First-principles data

the first transition state in the aqueous cleavage of the Ge-Ge bond of GeHF2-GeH3 (a cluster model of germanium) by HF, 3 further explicit waters, etchant at 1 mol/L, associative path; at this point: Ge-F forms and H transfer; ωB97M-V/SMD//B3LYP-D4; Wiberg bond order between the central Ge and the leaving Ge: 0.94; central Ge atomic charge (IAO): 1.13 e; leaving Ge atom charge (IAO): 0.29 e; forming-bond Ge–F Wiberg index: 0.19
first transition state in the aqueous oxidation of the Ge-Ge bond of GeH2F-GeH3 (a cluster model of germanium) by H2O2, 3 further explicit waters, etchant at 1 mol/L, multistep oxidation; at this point: Ge-O forms and 2 H transfers; ωB97M-V/SMD//B3LYP-D4; Wiberg bond order between the central Ge and the leaving Ge: 0.95; central Ge atomic charge (IAO): 0.70 e; leaving Ge atom charge (IAO): 0.24 e; forming-bond Ge–O Wiberg index: 0.42
second intermediate in the aqueous cleavage of the Ge-Ge bond of GeF3-GeH3 (a cluster model of germanium) by F⁻, 3 further explicit waters, etchant at 1 mol/L, associative path; at this point: adduct; ωB97M-V/SMD//B3LYP-D4; Wiberg bond order between the central Ge and the leaving Ge: 0.88; central Ge atomic charge (IAO): 1.49 e; leaving Ge atom charge (IAO): 0.20 e; WBI of the newly formed Ge–O bond: 0.30
second transition state in the aqueous cleavage of the Ge-Ge bond of Ge(GeH3)(OH)2-GeH3 (a cluster model of germanium) by OH⁻, 3 further explicit waters, etchant at 1 mol/L, associative path; at this point: Ge-Ge breaks; ωB97M-V/SMD//B3LYP-D4; Wiberg bond order between the central Ge and the leaving Ge: 0.29; central Ge atomic charge (IAO): 1.24 e; leaving Ge atom charge (IAO): -0.31 e
intermediate in the aqueous cleavage of the Ge-Ge bond of Ge(GeH3)(OH)2-GeH3 (a cluster model of germanium) by two HF, 3 further explicit waters, etchant at 1 mol/L, its parts already together, associative path; at this point: adduct; ωB97M-V/SMD//B3LYP-D4; Wiberg bond order between the central Ge and the leaving Ge: 0.93; central Ge atomic charge (IAO): 0.96 e; leaving Ge atom charge (IAO): 0.26 e; WBI of the newly formed Ge–F bond: 0.40
Ge(GeH₃)₂F–GeH₃ in aqueous solution, starting structure, before any attack on the bond at the dash; ωB97M-V/SMD//B3LYP-D4; Wiberg bond order between the central Ge and the leaving Ge: 0.96; central Ge atomic charge (IAO): 0.51 e; leaving Ge atom charge (IAO): 0.28 e; HOMO energy: -9.252 eV; lowest unoccupied molecular orbital (LUMO) energy (state may be diffuse): 0.927 eV
Ge(GeH₃)(OH)₂–GeH₃ in aqueous solution, starting structure, before any attack on the bond at the dash; ωB97M-V/SMD//B3LYP-D4; Wiberg bond order between the central Ge and the leaving Ge: 0.93; central Ge atomic charge (IAO): 0.92 e; leaving Ge atom charge (IAO): 0.25 e; HOMO energy: -9.224 eV; lowest unoccupied molecular orbital (LUMO) energy (state may be diffuse): 0.907 eV
first intermediate in the aqueous cleavage of the Ge-Ge bond of Ge(GeH3)F2-GeH3 (a cluster model of germanium) by F⁻, 3 further explicit waters, etchant at 1 mol/L, associative path; at this point: adduct; ωB97M-V/SMD//B3LYP-D4; Wiberg bond order between the central Ge and the leaving Ge: 0.93; central Ge atomic charge (IAO): 1.02 e; leaving Ge atom charge (IAO): 0.26 e
first transition state in the aqueous oxidation of the Ge-Ge bond of Ge(GeH3)F2-GeH3 (a cluster model of germanium) by H2O2, 3 further explicit waters, etchant at 1 mol/L, multistep oxidation; at this point: Ge-O forms and 2 H transfers; ωB97M-V/SMD//B3LYP-D4; Wiberg bond order between the central Ge and the leaving Ge: 0.93; central Ge atomic charge (IAO): 0.97 e; leaving Ge atom charge (IAO): 0.27 e; forming-bond Ge–O Wiberg index: 0.47
first intermediate in the aqueous cleavage of the Ge-Ge bond of GeF3-GeH3 (a cluster model of germanium) by water, 3 further explicit waters, in pure water, associative path; at this point: adduct; ωB97M-V/SMD//B3LYP-D4; Wiberg bond order between the central Ge and the leaving Ge: 0.90; central Ge atomic charge (IAO): 1.45 e; leaving Ge atom charge (IAO): 0.30 e; WBI of the newly formed Ge–O bond: 0.37
aqueous Ge(OH)2-Ge on an edge of a ten-atom cage cut from germanium and capped with H, as on a (100) face, starting structure, before any attack on the bond at the dash; ωB97M-V/SMD//B3LYP-D4; Wiberg bond order between the central Ge and the leaving Ge: 0.92; central Ge atomic charge (IAO): 0.94 e; leaving Ge atom charge (IAO): 0.00 e; HOMO energy: -8.680 eV; lowest unoccupied molecular orbital (LUMO) energy (state may be diffuse): 0.854 eV
the second transition state in the aqueous cleavage of the Ge-Ge bond of Ge(GeH3)(OH)2-GeH3 (a cluster model of germanium) by water (helped by ethylenediamine), 3 further explicit waters, etchant at 1 mol/L, associative path; at this point: Ge-Ge breaks; ωB97M-V/SMD//B3LYP-D4; Wiberg bond order between the central Ge and the leaving Ge: 0.27; central Ge atomic charge (IAO): 1.24 e; leaving Ge atom charge (IAO): -0.32 e
first intermediate in the aqueous cleavage of the Ge-Ge bond of GeHF2-GeH3 (a cluster model of germanium) by F⁻, 3 further explicit waters, etchant at 1 mol/L, associative path; at this point: adduct; ωB97M-V/SMD//B3LYP-D4; Wiberg bond order between the central Ge and the leaving Ge: 0.94; central Ge atomic charge (IAO): 1.15 e; leaving Ge atom charge (IAO): 0.25 e
the intermediate in the aqueous oxidation of the Ge-Ge bond of Ge(GeH3)F2-GeH3 (a cluster model of germanium) by peracetic acid, 3 further explicit waters, etchant at 1 mol/L, multistep oxidation; at this point: adduct; ωB97M-V/SMD//B3LYP-D4; Wiberg bond order between the central Ge and the leaving Ge: 0.92; central Ge atomic charge (IAO): 0.99 e; leaving Ge atom charge (IAO): 0.27 e; WBI of the newly formed Ge–O bond: 0.35
transition state in the aqueous cleavage of the Ge-Ge bond of GeH(SiH3)2-GeH3 (a cluster model of SiGe) by HF, 3 further explicit waters, etchant at 1 mol/L, direct path with no adduct; at this point: Ge-F forms, Ge-Ge breaks and 4 H transfers; ωB97M-V/SMD//B3LYP-D4; Wiberg bond order between the central Ge and the leaving Ge: 0.09; central Ge atomic charge (IAO): 0.47 e; leaving Ge atom charge (IAO): -0.19 e; forming-bond Ge–F Wiberg index: 0.52
first transition state in the aqueous cleavage of the Ge-Ge bond of GeH2(OH)-GeH3 (a cluster model of germanium) by HF2⁻, 3 further explicit waters, etchant at 1 mol/L, direct path with no adduct; at this point: Ge-F forms and Ge-Ge breaks; ωB97M-V/SMD//B3LYP-D4 (remark: the vibrations don't confirm a saddle); Wiberg bond order between the central Ge and the leaving Ge: 0.13; central Ge atomic charge (IAO): 1.17 e; leaving Ge atom charge (IAO): -0.39 e; forming-bond Ge–F Wiberg index: 0.53
first transition state in the aqueous cleavage of the Ge-Ge bond of GeH3-GeH3 (a cluster model of germanium) by OH⁻, 3 further explicit waters, etchant at 1 mol/L, direct path with no adduct; at this point: Ge-O forms, Ge-Ge breaks and H transfer; ωB97M-V/SMD//B3LYP-D4; Wiberg bond order between the central Ge and the leaving Ge: 0.40; central Ge atomic charge (IAO): 0.66 e; leaving Ge atom charge (IAO): -0.26 e; forming-bond Ge–O Wiberg index: 0.52
first transition state in the aqueous cleavage of the Ge-Ge bond of GeH2(OH)-GeH3 (a cluster model of germanium) by water, 3 further explicit waters, in pure water, direct path with no adduct; at this point: Ge-O forms, Ge-Ge breaks and H transfer; ωB97M-V/SMD//B3LYP-D4; Wiberg bond order between the central Ge and the leaving Ge: 0.14; central Ge atomic charge (IAO): 1.14 e; leaving Ge atom charge (IAO): -0.40 e; forming-bond Ge–O Wiberg index: 0.68
third transition state in the aqueous cleavage of the Ge-Ge bond of GeHF2-GeH3 (a cluster model of germanium) by F⁻, 3 further explicit waters, etchant at 1 mol/L, associative path; at this point: Ge-Ge breaks; ωB97M-V/SMD//B3LYP-D4; Wiberg bond order between the central Ge and the leaving Ge: 0.17; central Ge atomic charge (IAO): 1.55 e; leaving Ge atom charge (IAO): -0.37 e
first transition state in the aqueous cleavage of the Ge-Ge bond of GeH(GeH3)F-GeH3 (a cluster model of germanium) by HF, 3 further explicit waters, etchant at 1 mol/L, associative path; at this point: Ge-F forms and 2 H transfers; ωB97M-V/SMD//B3LYP-D4; Wiberg bond order between the central Ge and the leaving Ge: 0.97; central Ge atomic charge (IAO): 0.63 e; leaving Ge atom charge (IAO): 0.27 e; forming-bond Ge–F Wiberg index: 0.18